Simulation summary

## Pd<sub>5</sub>Cu<sub>2</sub>In<sub>2</sub> [Cmcm, #63], start: r²SCAN
G0W0@r2SCAN results
inelastic lifetime τ of 2 eV electrons in the G0W0 approximation: 13.3 fs
single-shot GW inelastic MFP of excited electrons at 2 eV: 15.0 nm
quasihole lifetime at 2 eV from one-shot GW: 8.1 fs
inelastic scattering length of holes at 2 eV in the G0W0 approximation: 1.0 nm
single-shot GW inelastic MFP of excited electrons at 5 eV: 2.5 nm

## InGeF<sub>6</sub> [R-3, #148]
r2SCAN+rVV10 results
volume: 13 Å^3/atom

## In3SbSe2 [Amm2]
r2SCAN+rVV10 results
ΔE<sub>f</sub>: -0.4 eV atom⁻¹

## BaGa2Al2 [I4/mmm]
r2SCAN meta-GGA results
bulk modulus: 57 GPa